First-principles data

r²SCAN predicts that a substitutional lithium impurity at the carbon site in orthorhombic silicon carbodiimide nitride in Aea2, #41 (remark: this charge state isn't settled) has a Bader charge on Li for defect charge state q = +3 of 0.91 e, a Bader charge on Li for defect charge state q = +2 of 0.91 e, a Bader charge on Li for defect charge state q = +1 of 0.91 e, a Bader charge on Li for defect charge state q = 0 of 0.90 e, a Bader charge on Li for defect charge state q = -2 of 0.89 e and a Bader charge on Li for defect charge state q = -3 of 0.90 e. r2SCAN ΔSCF on r2SCAN+rVV10 geometries predicts that a Cl atom (in ClF, which has no bond to the surface; bonded to F) of reacted ClF3 (split into ClF (with no bond to the surface), CH3F (with CH3 from the slab, with no bond to the surface) and F (on Si)) on CH$_3$/Si(111) (1 ML, atop) (surface coverage 0.87 nm⁻²) (remark: other products may be lower; less sure, as electrons probably drifted into a level that the hole pulls down; a charge-transfer final state, so the main line may lie higher) has a Cl 2p3/2 core-level binding energy (CLBE, from the surface's pre-adsorption vacuum level, aligned to one measured peak) of 203.52 eV. r2SCAN ΔSCF on r2SCAN+rVV10 geometries predicts that a surface O atom (bonded to 3 Hf, and to Co of the adsorbate; 1.2 Å below the adsorbate-free surface's top heavy atom) beside the adsorbed product of the step Co(CO)3(NO) → Co(CO)2(NO)* + CO on hydroxylated m-HfO$_2$($\bar{1}$11) with terminal and bridging OH coverages of 2.3 and 2.3 nm⁻² (surface coverage 0.76 nm⁻²) (remark: its lab check passed, but had no case like this; the product may have lower forms; less sure, as electrons probably drifted into a level that the hole pulls down) has an O 1s core-level binding energy (CLBE, from the surface's pre-adsorption vacuum level, aligned to one measured peak) of 535.66 eV, a ΔBE(O 1s) vs. the substrate peak of 0.45 eV and an O 1s core-level shift from the substrate line (final-state part only) of -0.06 eV. r²SCAN predicts that a Ga atom (bonded to 5 O; to 4 O without the defect; 3.92 Å from the defect) at an O vacancy with one H 2.1 Å away (charge -1; as H on metal; the missing O was bonded to 1 In, 1 Ga and 1 Zn; the metals nearest to the vacant site are Zn at 1.5 Å, Ga at 1.6 Å, In at 2.4 Å, Ga at 3.1 Å and Zn at 3.3 Å) in amorphous In-Ga-Zn oxide (In:Ga:Zn = 1:3:2) (remark: such values missed their lab check; a learned potential made the glass; the structure isn't a minimum in HSE06; metals trap two of the electrons, and in HSE06 such forms are almost never as stable as charge +1; the sign means little, as η is near 1) has a ⁷¹Ga C_Q of 8.9 MHz and a quadrupolar asymmetry of 0.91. rev-vdW-DF2 gives the band of the W-O stretch of O bonded to Mo and three W (mixed with the Mo-O stretch of O bonded to Mo and three W; the highest in wavenumber of 3 such; one mode per cell) at the reacting site after the step MoO2Cl* → MoO2* + Cl* (earlier: MoO2Cl2 dissociates at its bond to Cl) on bare (110)-oriented W (1.1 nm² surface cell) (remark: other bonds also changed, which the equation doesn't show; the product may have lower forms) a mean internuclear distance r of the bonds taking part in the stretch of 2.127 Å. r²SCAN gives vacancy-mediated diffusion of substitutional P paired with a vacancy on the Ni sublattice along the Σ3 (111)[1$\bar{1}$0] symmetric tilt boundary of CsCl-type NiAl (remark: not checked against measurements) a segregation energy of the defect from the NiAl lattice interior (negative = trapped at the boundary) of -1.58 eV. RPBE on r2SCAN geometries predicts that Cr migration by the interstitial mechanism in TiAlN2 in I41/amd (an ordered alloy) has a magnetic moment of Cr at the transition state of 0 μB. r2SCAN molecular dynamics predicts that one impact of a neutral 15 eV Ar atom on bare MgO(100) (incident along the normal, aimed at a point 0.1 Å from the middle of the widest gap between the top atoms, on a line that passes 1.40 Å from O at the top and 1.45 Å from Mg at the top, slab at 0 K, depths below the host's highest atom, negative above it) (remark: the total energy wasn't well conserved; one trajectory, not a mean) has a lattice kinetic energy of the slab at time 206.1 fs of 3.92 eV. r2SCAN on r2SCAN+rVV10 geometries predicts that γ-InSe (R3m) with P on 2% of the Se sites (3.4×10²⁰ cm⁻³) (bulk layered crystal, periodic array of neutral dopants, site beside 3 In (in its layer's lower half, along z), at the undoped r2SCAN+rVV10 lattice, site symmetry 3m, no spin-orbit coupling) (remark: not checked against measurements; another form is close in energy, and other methods may prefer it) has a root-mean-square matrix element for hole scattering by dopants, multiplied by the cell volume, at wavevector transfer 0.62 Å⁻¹ and 0.27 eV from the band edge of 220 eV Å³. HISS predicts that a Si dangling bond backed by two Si and one Ge near the interface of the HfO$_2$/SiO$_2$ stack on Si$_{0.75}$Ge$_{0.25}$(001) strained to Si (0.4 Å into the Si0.75Ge0.25 from interface 1, the upper (001) face of Si0.75Ge0.25 against SiO2, total charge 0, reaction: Si• + HCl → Si-Cl + H) (remark: one path at one site in one model; the released atom ends up bonded, not free; an end point may not be fully relaxed; not checked against measurements) has an IS energy referenced to the separated reactants, neutral dangling bond and gas-phase HCl of -0.48 eV and a saddle-point energy relative to the neutral dangling bond and HCl at infinite separation of 0.95 eV. r²SCAN predicts that Si diffusion along the Σ7 (321)[-111] symmetric tilt grain boundary in bcc Mo (remark: this method missed its lab check) has a sum of migration energy along [$\bar{1}$11] and any defect formation energy of 1.20 eV, a sum of migration energy along [1$\bar{4}$5] and any defect formation energy of 3.99 eV, an activation energy in the easiest direction minus the bulk value of -3.04 eV and an activation energy in the easiest direction minus the bulk value, plus the segregation energy of -4.05 eV. r2SCAN-D4/SMD//B3LYP-D4 gives aqueous-phase scission of the silicon–oxygen bond in SiF$_3$-OSiH$_3$ (a molecular model for SiO$_2$) by the F⁻ ion (no additional explicit H2O molecules, 1 mol/L etchant, associative route) (remark: this method missed its lab check; with so few waters the separated reactants lie too high, so the etchant seems too reactive) a relative Gibbs energy of the pre-reactive complex (25 °C, separated reactants as zero) of 14.0 kJ/mol, a Gibbs free energy of the intermediate (adduct) relative to the separated reactants at 25 °C of -120.9 kJ/mol and a free energy of the product complex with respect to the isolated reactants at 25 °C of 21.7 kJ/mol. HSE gives a substitutional silver impurity at the zinc site in zinc(II) oxide (lowest-energy structure taken separately for each charge) (remark: a doubtful electronic state; not checked against measurements) a (+1/0) charge transition level above the VBM at -1.5% hydrostatic volume change of 0.287 eV, a (+1/0) charge transition level above the VBM at +1.5% hydrostatic volume change of 0.316 eV, an ε(+1/0) − E$_{VBM}$ at +2% biaxial (001) strain of 0.342 eV and a Fermi level above E$_V$ at which the stable charge state changes between +1 and 0, for the lowest-energy defect orientation at -1% strain under uniaxial stress along [100] of 0.290 eV. PBEsol on HSE06 geometries gives a substitutional chlorine impurity at the carbon site next to a substitutional boron impurity at the silicon site in 4H-carborundum (4H polytype, charge +1, spin 1/2, on the hexagonal site of C and the quasi-cubic site of Si, about C1 symmetry, nucleus: Cl with 3 Si at 2.20 to 2.48 Å and 1 B at 2.36 Å, part of the defect, 2.48 Å from the atom with the most spin) (remark: the isotropic part lacks core polarization; in a test radical the isotropic part was over 25% off the all-electron value) an isotropic hyperfine parameter A$_{iso}$ of chlorine-35 of 69.8 MHz and an axial part b of the chlorine-35 hyperfine interaction (where A∥ = a + 2b) of 1.61 MHz. r2SCAN+rVV10 gives a free-standing (110) film of 4 cation layers cut from rutile (P42/mnm) TiO2 (2×1 cell, with 1 × (3 O replaced by 2 N) on each face per 38 Å² cell) (remark: not checked against measurements) an eff. coordination no., cation layer 1 from the surface, avg. of both faces of 4.5 and an eff. coordination no., cation layer 2 from the surface, avg. of both faces of 5.8. PBEsol ΔSCF on r2SCAN+rVV10 geometries gives a C atom (bonded to 3 H and In, and to Ta of the surface; one of 2 alike) of intact adsorbed InMe3 on bare cubic TaN(100), distorted (coverage 0.65 per nm²) (remark: its lab check passed, but had no case like this; the thin slab distorts; the surface is metastable, as it has a lower form; the slab is probably too thin, so it may be 0.4 eV off; at best metastable, as a reacted form is lower) a BE(C 1s) relative to the Fermi edge with single-line experimental calibration of 284.60 eV. r2SCAN ΔSCF on r2SCAN+rVV10 geometries predicts that a C atom (in C4FeO4; bonded to O and Fe; C-O 1.15 Å, C-Fe 1.75 Å; one of 2 alike) of the adsorbed product of the step Fe(CO)5 → Fe(CO)4* + CO on α-Al$_2$O$_3$ (0001) (hydroxylated, bridging OH: 15.3 nm⁻²) (surface coverage 0.73 nm⁻²) (remark: its lab check passed, but had no case like this; the product may have lower forms; less sure, as electrons probably drifted into a level that the hole pulls down) has a C 1s core-level binding energy (CLBE, from the surface's pre-adsorption vacuum level, aligned to one measured peak) of 291.30 eV. HISS predicts that N_O + H near the interface of amorphous Al$_2$O$_3$ on amorphous InGaZnO$_4$ (depth in a-InGaZnO$_4$ = 6.6 Å, relative to interface 2) (remark: one site in one model; a metastable level in HSE06; the passivant doesn't stay bonded at the defect; includes a wider rearrangement of the stack; an unsure charge correction; the same calculation in HSE06 missed its lab check) has a trap energy E$_T$ − E$_V$ for the +5/+4 transition, with respect to the a-InGaZnO$_4$ valence band of 1.67 eV. r2SCAN+rVV10//rev-vdW-DF2 predicts that the reaction SiH$_2$I$_2$* → SiHI$_2$* + H* on Ru/Si-terminated CsCl-type RuSi(110) precovered with 7.2 Cl per nm² (supercell area of 0.97 nm²) (remark: not checked against measurements; the layer rearranges into a higher form than its reference, and a lower one may exist; an adsorbed state may be short-lived) has a reaction energy for separately adsorbed reactants and products of -0.01 eV. HSE gives a Si dangling bond (backed by two Si and one O) with added F near the interface of HfSiO4 on Si(001) (0.6 Å into the Si from interface 2, the lower (001) face of Si against HfSiO4) (remark: one site in one model; shallow levels aren't counted; a lower structure may be missing) a charge state of lowest formation energy over the whole Si band gap of 0.00 e. DD-PBE0 on HSE06 geometries predicts that Ir on Ge's site in rutile GeO2 in P42/mnm (charge 0, spin 1/2, about D2h symmetry, nucleus: Ge with 6 O at 1.86 to 1.92 Å, 2.92 Å from the atom with the most spin, mean of 2 alike) (remark: the isotropic part lacks core polarization) has an isotropic ⁷³Ge hyperfine constant of 2.33 MHz and a ⁷³Ge dipolar hyperfine constant T (A∥ = a$_{iso}$ + 2T) of -0.07 MHz. r2SCAN+rVV10 gives the band of the C-H stretch of CH bonded to two C and Hf (8 modes per cell) at the reacting site after the step O-H* + Hf(MeCp)2Me(OMe) → O-Hf(MeCp)2Me* + MeOH on (101)-oriented alpha-cristobalite SiO$_2$ with 4.9 Q3 Si-OH surface sites per nm² (1.6 nm² surface cell) (remark: such values missed their lab check in r2SCAN+rVV10; the product may have lower forms) a lowest harmonic frequency in the band of 3201 cm⁻¹, a ν̃_harm of the band's highest-wavenumber component of 3235 cm⁻¹, a vibrational wavenumber (harmonic, probing field normal to the surface) of 3224 cm⁻¹ and a harmonic wavenumber for an electric field parallel to the surface of 3219 cm⁻¹. HSE06 (partly with r2SCAN force constants) + T-matrix predicts that sodium at an interstitial site in cubic carbon in Fd$\bar{3}$m, #227 (charge state +1) (remark: not checked against measurements; from a small supercell, whose images affect the defect strongly) has a lowest-lying phonon scattering resonance frequency, phase-shift derived, sharp or broad of 12 THz. TASK on r2SCAN+rVV10 geometries predicts that F-doped 2H-WS$_2$ (P63/mmc) with 2.08% of S sites substituted (7.7×10²⁰ cm⁻³) (3D bulk layered phase, charge-neutral ordered dopants, undoped r2SCAN+rVV10 cell, dopant site with only a mirror plane (m), no spin-orbit) (remark: not checked against measurements; another form is close in energy, and other methods may prefer it) has an energy of the conduction valley at 0.25 of the way from K to H relative to the band edge in the undoped host of 0.023 eV and a doped-minus-undoped energy of the conduction valley at 0.25 of the way from K to H relative to the conduction band edge of -0.016 eV. RPBE ΔSCF on r2SCAN+rVV10 geometries predicts that a C atom (bonded to H and 2 C, and to 2 Co of the surface; one of 2 alike) of intact adsorbed (benzene)(1,3-cyclohexadiene)ruthenium on adsorbate-free Co (0001) facet (surface coverage 1.19 nm⁻²) (remark: not checked against measurements; partly dissociated, with a bond stretched by over 18%) has a core-level C 1s binding-energy shift (relative to C bonded to H, 2 C and Ru in gaseous Ru(C6H6)(chd), C-C 1.42 to 1.43 Å, C-Ru 2.13 Å, after adding the adsorbate-free surface's work function) of -0.75 eV. harmonic transition-state theory on optB88-vdW//rev-vdW-DF2 predicts that the dissociation of adsorbed SiH$_3$CH$_3$ into adsorbed SiH$_2$CH$_3$ and adsorbed H on the Si-terminated (011) surface of IrSi (b < a < c setting) precovered with 7.6 Si per nm² (supercell area of 1.57 nm²) (remark: the same calculation in rev-vdW-DF2 missed its lab check on clean surfaces' barriers) has a log10(k$_1$/s⁻¹), forward step, T = 200 °C of 8.8, a log10(k$_1$/s⁻¹), forward step, T = 300 °C of 9.2, a log10(k$_1$/s⁻¹), forward step, T = 400 °C of 9.5, a log10 of the reverse rate constant in s⁻¹ at 300 °C, per site at unit coverages of 2.6 and a log10 of the reactive uptake coefficient per gas-surface collision at T = 300 °C of -1.9. HISS predicts that a near-interface oxygen vacancy in the Al$_2$O$_3$/In-terminated InP(001) stack (0.7 Å into the amorphous Al2O3 from interface 2, the lower cation-terminated (001) face of InP against Al2O3, at a site bonded to 2 Al + 1 In, Fermi level at the VBM of InP, against O2 molecules) (remark: one site in one model; a lower structure may be missing; not checked against measurements) has a formation energy (q = +2) of 4.27 eV. rev-vdW-DF2 predicts that Ru(C6H6)(chd) adsorbed on Ru(10-15) precovered with 5.9 O per nm² (1.69 nm² cell, chd: 1,3-cyclohexadiene) (remark: the layer rearranges into a higher form than its reference, and a lower one may exist; an adsorbate's ring lies on the surface, and has nearly left its metal; the search may have missed a lower arrangement of the layer) has a d$_{min}$(Ru_ads-Ru_surf) of 2.67 Å, a shortest C-Ru distance (adsorbate C, surface Ru) of 2.17 Å, a max. Ru-C bond length (adsorbate) of 2.31 Å and a max. C-C bond length (adsorbate) of 1.54 Å. r2SCAN+rVV10 gives the band of the bend of OH bonded to Al (mixed with the torsion of OH2 bonded to Al; Al-O stretch of OH bonded to Al; the lower in wavenumber of 2 such; 5 modes per cell) on AlN(0001) surface with 75% of the surface Al sites terminated by OH and 25% by H$_2$O (1.0 nm² surface cell) (remark: the slab has an unscreened polarization field; noisy force constants) an intensity-weighted average harmonic wavenumber of 814 cm⁻¹ and a harmonic frequency with H replaced by D of 618 cm⁻¹. LDA predicts that a parallel bilayer of Sb2Te3 in AbCaB CaBcA stacking (registry given bottom first, anions in caps) (remark: not checked against measurements) has a theoretical energy gap of 0.3 eV. r2SCAN+rVV10//rev-vdW-DF2 predicts that solid Ru(C17H29)(C13H19) (C17H29 has SMILES CC(C)(C)c1cc(C(C)(C)C)[c-](C(C)(C)C)c1, C13H19 has SMILES C=C(C)[CH-]C1=CCC2CC1C2(C)C) (molecular crystal, sp. gr. P212121, primitive cell with 4 formula units, hypothetical packing borrowed from the Fe analogue) (remark: the same calculation in rev-vdW-DF2 missed its lab check on differences between like compounds) has a sublimation energy excluding zero-point and thermal contributions of 144.8 kJ/mol and a Δ$_{sub}$H at 298 K (approximated by static Δ$_{sub}$E − 2RT) of 139.8 kJ/mol. r2SCAN+rVV10 gives an N atom (bonded to 2 C and Hf) of intact adsorbed HfCp(NMe2)3 on bare Ir(111) (coverage 0.98 per nm²) (remark: partly dissociated, with a bond stretched by over 18%) a min. N-C bond distance of 1.44 Å, a length of the longest nitrogen–carbon bond of 1.45 Å, a N–Hf bond length of 2.09 Å and a vertical distance above the highest heavy atom of the adsorbate-free surface of 4.4 Å.